Calculated properties

* Zr4V2C3 (zirconium vanadium carbide) (P31m, no. 157), on the lattice of Nb4V2C3: SCAN calculated band-gap energy 0.00 eV
* BaAgSnSb (barium silver tin antimonide) (Cmcm, no. 63), on the lattice of BaCuSnSb: HSE06 calculated band-gap energy 0.00 eV